Simulation summary

## TiNbO₄ [I4₁md, no. 109], (110) facet, 4.7 Å film
HSE results
work function Φ: 4.08 eV

## Zr4NS [I41md], (110) surface, 8.4 Å film
optB86b-vdW results
work function Φ: 3.31 eV

## RhSn₄ [I4₁/acd, no. 142], (001) facet, 11.6 Å film
r²SCAN results
work function Φ: 4.44 eV

## Pt₃TaTeSe₇ [Pm, no. 6], 2D slab, 2 layers
DFT-LDA results
remark: doubtful
work function Φ: 4.95 eV

## PtPd₃Au₂ [P4/mmm, no. 123], (101) facet, 13.6 Å film
vdW-DF3-opt1 results
work function Φ: 5.40 eV

## CaAg₂ZnF₈ [C2/m, no. 12], (010) facet, 10.3 Å film
DFT-LDA results
work function Φ: 7.50 eV

## MgZrIrIn [F4̄3m, no. 216], (110) facet, 9.3 Å film
SCAN+rVV10 results
work function Φ: 3.93 eV

## Sr₂ZnPAs, film, in (100) orientation,, about 14 Å thick (on the ordered crystal's own axes), with Bi for the outermost P
HSE12+SOC results
remark: doubtful: this k-mesh is coarse for a metal
work function Φ: 3.13 eV

## Nb₂Co [I4/mcm, no. 140], (101) facet, 7.7 Å film
HSE results
work function Φ: 4.02 eV

## Li₂MgIn [Fm3̄m, no. 225], (110) facet, 11.7 Å film
rMS-RPBEl results
work function Φ: 3.65 eV

## HfGe₂, film, in (100) orientation,, about 8 Å thick, with Sn for the outermost Ge
optB88-vdW results
work function Φ: 4.59 eV

## CaMg5La4 [P4/mmm], (110) surface, 11.1 Å film
SOGGA results
work function Φ: 3.06 eV